Calculated properties

o-hafnium oxide (space group Pca2_1, no. 29), strontium-silicon pair (Sr_Hf–Si_Hf), q = -2, point group C1
functional: HSE06 at r2SCAN's lattice
mean Si–O distance (defect Si to 4 O neighbours): 1.673 Å

β-gallium oxide (space group C2/m, no. 12), zinc-silicon pair (Zn_Ga–Si_Ga), charge state +1, 4-fold coordinated Ga site, C1 symmetry
functional: RPBE at r2SCAN's lattice
mean Si–O distance (defect Si to 4 O neighbours): 1.657 Å

ZnO (zinc oxide), vacancy-silicon pair (V_Zn–Si_Zn), q = 0, point group C1
functional: PBEsol at r2SCAN's lattice
remark: further local modes may be missing
mean Si–O distance (defect Si to 4 O neighbours): 1.669 Å